{"formula": "SnIn2Bi2CuAu3", "sg": "P3m1, No. 156", "xc": "PBE+D3(BJ)", "remark": "doubtful: the cell and its end members may not have kept one structure", "mixing enthalpy with respect to P3m1 Au3Bi3In2Sn and P3m1 Au3Cu3In2Sn [meV per atom]": 24.21}